| formula | symmetry | case | theory | remark | result |
|---|---|---|---|---|---|
| CSiV<sub>3</sub> (102) | Pnma | Si-terminated, with V beneath | r²SCAN | - | direction-averaged surface stress (tensile positive) 2.3 N/m |
| OSc<sub>3</sub> (0001) | P6<sub>3</sub>/mcm | O-terminated, with 3 Sc beneath and, on the other side, terminated by 3 Sc, with O beneath | r²SCAN | - | mean specific surface energy 1.56 J/m2; mean tensile surface stress τ (in-plane average) 0.2 N/m |
| Cl6 Ho1 Na3(10-1) surface | P21/c | top layer Cl, then Cl, from the bulk band edges | HSE | 4f levels left out | E<sub>vac</sub> − E<sub>VBM</sub> 8.84 eV |
| BaAgP | P63/mmc | (10-11) surface, ending in half a plane of Ba over Ag, from the bulk band edges | r2SCAN+rVV10 | - | E<sub>vac</sub> − E<sub>CBM</sub> 1.88 eV |
| Mg<sub>3</sub>Nb<sub>2</sub>O<sub>8</sub> | Cmce | substitutional titanium on the niobium site | HSE | - | (0/-1) defect level above the top of the valence band 1.33 eV; (0/-1) defect level below the bottom of the conduction band 4.78 eV |
| In0.65Sc0.35TaO4 | P2/c | random alloy | r²SCAN | - | volume per atom 11.9 A^3/atom |
| rock salt EuS (100) | Fm-3m | EuS-terminated, with EuS beneath | r2SCAN+rVV10 | - | surface energy 0.69 J/m2 |
| As<sub>4</sub>Ca<sub>3</sub>Cu<sub>2</sub>Zn<sub>2</sub> | P-3m1 | - | r2SCAN with HSE06 band edges | - | p-type pinning energy E<sub>pin</sub>(p) − E<sub>VBM</sub> -0.90 eV; depth of the n-type pinning level below E<sub>C</sub> 0.54 eV |
| fergusonite LaNbO<sub>4</sub> | C2/c | lanthanum-on-niobium antisite defect | r2SCAN with HSE06 band edges | further charges may be stable | number of unpaired electrons (q = +2) 0.00; number of unpaired electrons (q = -1) 1; number of unpaired electrons (q = -2) 0.00 |
| beta-MoSi2 | P6222 | (10-10) surface, ending in half a plane of Si over Si, from the bulk band edges | HSE | - | E<sub>vac</sub> − E<sub>VBM</sub> 4.36 eV |
| β-CNb<sub>2</sub> | P-31m | neutral carbon vacancy defect, site 1a at 0 0 0, C-rich | r²SCAN | - | defect formation energy 2.71 eV |
| AlAs<sub>2</sub>In | R3m | - | r2SCAN+rVV10 | - | d<sub>NN</sub>(Al–As) 2.44 Å; d<sub>NN</sub>(In–As) 2.59 Å |